## AgTaCl6 (R-3), at 1 GPa
rev-vdW-DF2 results
volume: 23 Å³ per atom

## AuCd-type IrMo, under biaxial strain of -2% in the (001) plane
PBEsol results
remark: without LO-TO splitting
highest zone-center phonon frequency: 230 cm⁻¹

## AuLiTe (P63mc)
PET-MAD-S 1.6 (machine-learned potential) results
elastic constant C44: 7.31 GPa
Poisson's ratio (Hill average): 0.395
longitudinal speed of sound in a polycrystal: 2.878 km/s
transverse speed of sound in a polycrystal: 1.198 km/s
elastic Debye temperature: 143.6 K

## KNaLi2Be4SbP3 (Cm)
PBE0 results
calculated band gap: 1.9 eV

## D022 titanium trialuminide (I4/mmm)
BEEF-vdW results
density of states within about 0.2 eV of the Fermi level: 0.449 states/eV per atom
mean Fermi velocity: 4.537 10⁵ m/s

## Mg2CdS2Se (R3m), at 8 GPa
r2SCAN results
volume: 22 Å³ per atom

## Cu3VS4 (P-43m)
PBEsol results
lowest optical phonon at the zone centre (negative if imaginary): 65.91 cm⁻¹

## Rh3NaB (P6/mmm)
mBEEF results
formation energy: -0.1 eV per atom